ωB97M-V//ωB97X-D3(BJ) run on abstraction reaction RhCl₃ + SiH₃ → RhCl₂ + SiH₃Cl in the gas phase (remark: this method missed its lab check on transition metals' reaction enthalpies; a ground state's spin is unsure) finished: molar reaction enthalpy ΔrH at T = 298 K = -275.1 kJ mol⁻¹, reaction Gibbs free energy (T = 100 °C, p = 1 bar) = -271.7 kJ mol⁻¹, reaction Gibbs free energy (T = 200 °C, p = 1 bar) = -270.6 kJ mol⁻¹, reaction Gibbs free energy (T = 300 °C, p = 1 bar) = -269.4 kJ mol⁻¹, reaction Gibbs free energy (T = 400 °C, p = 1 bar) = -268.3 kJ mol⁻¹
HSE06 hybrid DFT run on Ge (germanium), Co_Ge center, net spin 1 μB at charge 0 and 2 μB at charge -1 (remark: may be a broken-symmetry spin state; depends on the cell's size; such energies were too low in their lab check) finished: vertical emission energy for radiative electron capture at charge state 0 = 0.61 eV, vertical photoionisation energy for electron release from charge state -1 = 0.67 eV, vertical emission energy for recombination of a valence band hole with the defect in charge state -1 = 0.12 eV, vertical photoionisation energy for hole release from charge state 0 = 0.18 eV
HSE06 ΔSCF run on amorphous HfO₂ on an amorphous SiO₂ substrate, Si atom (bonded to 3 O at 1.63 to 1.68 Å and 1 Si at 2.58 Å; 1.4 Å from the defect's centre; 2.0 Å into the amorphous SiO2 from the interface) at an O vacancy (charge 0; 3.1 Å into the amorphous SiO2 from the interface) in a stack (remark: atoms' shifts narrowly missed their lab check; one small model of the interface; the frozen core made Si's shifts 12% too large in test molecules) finished: Si 2p BE shift vs. the same atom without the defect = -0.75 eV
r²SCAN+rVV10 run on HexSH adsorbed on α-cristobalite SiO2(101) with 2.4 OSiMe3 and 2.4 OH per nm², coverage 0.61 per nm², intact (remark: not checked against measurements; one of several forms of this termination) finished: adsorption energy (negative if bound) = -0.63 eV